Simulation summary

At the vdW-DF-cx level, SnCl2 (P-3m1) shows an energy relative to the Pnma structure of 105.2 meV/atom.
According to HSE06+D3, C6H6AlIO2 (P-1) (at 0.5 GPa) (remark: doubtful) has a mean electron effective mass of 3.52 m_e.
At the DFT-r2SCAN level, TaWO5 (C2/c) shows a lattice constant a of 8.376 Å, a lattice constant b of 6.363 Å, a lattice constant c of 6.947 Å, a density of 8.733 g/cm³, a mean distance to the nearest neighbour of 1.922 Å and a β of the conventional cell of 114.0 °.
At the CHGNet 0.3.0+D3(BJ) (machine-learned potential) level, As5Ga3In5Sb3 (R3m) (-1.2% biaxial strain in the (0001) plane) (remark: doubtful: it relaxed to a cell whose proportions differ from the given one's by over 8%) shows a volume of 27.6 Å³/atom.
According to PBEsol+DMFT, Al2Co2Ti (R3m) (-1% uniaxial strain along [0001]) has a computed band gap of 0.00 eV.
According to DFT-r2SCAN, Fe2MnNi5 (Cmmm) has a density of states within about 0.2 eV of the Fermi level of 0.634 states/eV per atom, a spin polarisation near the Fermi level of -59.89 % and a largest spin moment on one atom of 3.594 μB.
According to B3PW91, lanthanum fluoride (LaF3) (P63/mmc) (+2% uniaxial strain along [0001], other dimensions held) has a computed smallest direct gap of 9.551 eV and a median energy of the optical transitions of 14.85 eV. Measurements on unstrained LaF3 (P-3c1) find a band gap of 10.0 eV (approximate).
According to DFT-PBEsol, ErO6Pb2Sb (Fm-3m) has a net magnetic moment of 0.30 μB/atom.